r²SCAN+rVV10//rev-vdW-DF2 run on atomic O adsorbed on Mo(110) precovered with 2.3 acac per nm², 1.75 nm² cell, acac: acetylacetonate (remark: the same calculation in rev-vdW-DF2 missed its lab check on clean surfaces; the layer has a lower arrangement that the search missed) finished: energy of formation from H₂O(g) and H₂(g) = -2.03 eV
r2SCAN meta-GGA run on zinc-blende GaP in F-43m, Hf on Ga's site, net spin 1 μB at charge 0 and 2 μB at charge -1 (remark: such values missed their lab check) finished: E_rel (q = 0, from the q = -1 geometry) = 0.06 eV, Huang–Rhys factor on the q = 0 potential energy surface, starting from the q = -1 structure = 2.7, effective phonon energy ħΩ in charge state 0, along the 0/-1 configuration coordinate = 18 meV, E_rel (q = -1, from the q = 0 geometry) = 0.06 eV, Huang–Rhys factor on the q = -1 potential energy surface, starting from the q = 0 structure = 2.6, effective phonon energy ħΩ in charge state -1, along the 0/-1 configuration coordinate = 18 meV